DFT results

Crystal & System & Theory & Remark & Result \\
\hline
bare Mo(110) surface & reaction HfCpCl3 → C5H4Cl3Hf* + H* (by C-H scission; HfCpCl3 = trichloro(cyclopentadienyl)hafnium), 1.12 nm² supercell, gas pressure 10 Pa & transition-state theory on rev-vdW-DF2//r²SCAN+rVV10 & this method missed its lab check on sticking probabilities; a lower path may exist; assumes that the H is carried off; other bonds change too; the adsorbed molecule has a nearly broken bond; with estimated vibrations & log10(r$_{net}$ / s⁻¹) per site at 150 °C, competing reactions neglected 4.1; log10(r$_{net}$ / s⁻¹) per site at 250 °C, competing reactions neglected 4.1; log10(r$_{net}$ / s⁻¹) per site at 350 °C, competing reactions neglected 4.1; log10(r$_{net}$ / s⁻¹) per site at 450 °C, competing reactions neglected 4.0 \\
Si(001)-(2×1) with no spectator adsorbates around the reaction site & reaction SH* → S* + H* (decomposition of an adsorbed fragment; the group's H moves to a surface Si atom that is two bonds from its site, and its S atom bonds to a surface Si atom that is two bonds from its site) at the two atoms of one dimer (Si-SH and Si-H), in-plane supercell area 2.36 nm² & rev-vdW-DF2//r²SCAN+rVV10 & not checked against measurements; its electronic state is in doubt & reaction energy (negative = exothermic) -0.17 eV \\
the gas-phase dissociation Ir(OH)3 → Ir(OH)2 + OH & - & r²SCAN-D4//ωB97X-D3(BJ) & not checked against measurements; a ground state's spin is unsure & D_0 3.32 eV \\
gas-phase reaction IrCp(chd) + H2 → IrH(chd) + CpH & chd: 1,3-cyclohexadiene & PBE0-D3(BJ) & - & size of the imaginary frequency along the reaction coordinate at the transition state 614 cm⁻¹; H-H distance of the breaking bond at the TS 1.911 Å; internuclear distance of the partially broken Ir-C bond in the activated complex 2.438 Å; d$_{TS}$(C-H), forming bond 1.712 Å; d$_{TS}$(Ir-H), forming bond 1.586 Å \\